DFT results

crystal  symmetry  system  functional  remark  result
Ni2GaGe2  Pmmn  -  r²SCAN+rVV10  -  D(E) averaged from about 0.2 eV below to about 0.2 eV above E_F 0.303 states/eV per atom
β-NiMn  -  Rh_Ni center, 1 in 16  PBEsol  -  D(E) averaged from about 0.4 eV below to about 0.4 eV above E_F 0.798 states/eV per atom; spin polarisation of the electronic states near the Fermi level -33.56 %; net spin magnetization integrated over the cell 69.41 μB; maximum atom-resolved spin moment 3.466 μB
Mg3SeS2  Pm  -  r²SCAN+rVV10  -  average electron effective mass 0.25 m_e
LaCuHf2N4  Cmcm  As substituting for N (next to 4 Hf), 1 in 16  PBEsol  doubtful: two programs disagree under PBEsol  ΔE_sub 2.8 eV